HSE06 predicts that the point defect Zr_{Zn} in SnZn2O4 in P4_122, no. 91 (at the 4a Wyckoff position with 6 O nearest neighbours, average distance 2.13 Å) has a Zr–O nearest-neighbour bond length for charge +2 of 2.01 Å and a Zr off-site displacement, q = +2 of 0.09 Å.